Ba₃Sr₂Ca₄Mg₃Si₆O₂₄ in P3 / DFT-r2SCAN / density 4.29 g/cm³ / energy above competing phases 5 meV/atom / cohesive energy 6.10 eV/atom